r2SCAN meta-GGA gives Ba4Ca2LaAgHf8O24 (Pm) an enthalpy of formation of -3.5 eV per atom.

r2SCAN meta-GGA predicts that NaPO3 (P21/c) has an enthalpy of formation of -2.4 eV per atom. Experiment gives Na4P4O12 (phase not stated) a formation enthalpy of -1169.4 kcal/mol, or -2.5355 eV/atom (298 K, solution calorimetry).

r2SCAN meta-GGA gives CaFeC (P42/nnm) an enthalpy of formation of 0.2 eV per atom.

r2SCAN+rVV10 gives PbSb2 (P4/nmm) an enthalpy of formation of 0.0 eV per atom.

HSE06 hybrid DFT gives Zn2Al3SiAsTe7 (Pm) an enthalpy of formation of -0.5 eV per atom.

r2SCAN+rVV10 gives Cu2BC4NI2 (C2) an enthalpy of formation of -0.1 eV per atom.

r2SCAN meta-GGA gives KW2N4 (Pmm2) an enthalpy of formation of -0.3 eV per atom.

GGA-PBEsol gives Li5V4N8 (P1) an enthalpy of formation of -0.9 eV per atom.

r2SCAN+U gives TlCuO (Pnma) an enthalpy of formation of -0.6 eV per atom.

r2SCAN meta-GGA gives K3LiGeO4 (P21/c) an enthalpy of formation of -1.9 eV per atom.

r2SCAN+U predicts that Li2TiO3 (Cmc21) has an enthalpy of formation of -2.8 eV per atom. Measurements on Li2TiO3 (C2/c) find a formation enthalpy of -1670.7 kJ/mol (298.15 K).

r2SCAN+rVV10 predicts that MgBe2P2 (P-3m1) has an enthalpy of formation of -0.6 eV per atom.

r2SCAN+rVV10 gives PdAu2SiSe4 (Ibam) an enthalpy of formation of -0.3 eV per atom.

r2SCAN meta-GGA predicts that CrSi2-type WAl2 (P6222) has an enthalpy of formation of 0.0 eV per atom.

r2SCAN meta-GGA predicts that BaGaO3 (P63/mmc) (nonmagnetic calculation) has an enthalpy of formation of -2.1 eV per atom.

r2SCAN+rVV10 gives PbSnS2 (Pmn21) an enthalpy of formation of -0.6 eV per atom.